CHCO* dissociation to CHC* + O* at the (101̄1) surface of ruthenium by optB88-vdW//rev-vdW-DF2 (remark: not checked against measurements) -> surface reaction energy ΔE, each adsorbate in its own cell -0.91 eV
CH₃Cl* dissociation to CH₃* + Cl* at the (111) surface of molybdenum by r²SCAN+rVV10//rev-vdW-DF2 (remark: not checked against measurements) -> surface reaction energy ΔE, each adsorbate in its own cell -2.66 eV